* Cu3SiTe4 (space group I-42m), (001) facet: r2SCAN meta-GGA r2SCAN energy change on adsorption of NH3 without dissociation -0.42 eV
* Ti3NbAl2 (space group P-3m1), (11-20) surface: r2SCAN meta-GGA r2SCAN energy change on adsorption of NH3 without dissociation -1.00 eV
* antiperovskite Co3ZnC, (100) facet: r2SCAN meta-GGA r2SCAN energy change on adsorption of NH3 without dissociation -1.06 eV
* TiCoSi (space group Pnma), (210) facet: r2SCAN meta-GGA r2SCAN energy change on adsorption of NH3 without dissociation -1.28 eV
* Zr2P3S (space group P4mm), (001) facet: r2SCAN meta-GGA r2SCAN energy change on adsorption of NH3 without dissociation -0.73 eV
* LiCeCu2P2 (space group P-3m1), (0001) facet: r2SCAN meta-GGA r2SCAN energy change on adsorption of NH3 without dissociation -0.71 eV
* Ce3In4Ge (space group I4/mcm), (211) surface: r2SCAN meta-GGA r2SCAN energy change on adsorption of NH3 without dissociation -1.00 eV
* Sc2InSe (space group P63/mmc), (10-10) surface: r2SCAN meta-GGA r2SCAN energy change on adsorption of NH3 without dissociation -1.06 eV